First-principles data

MACE-MPA-0+D3(BJ) (machine-learned potential) gives RbZnP (P-6m2, #187) a K0 of 39 GPa.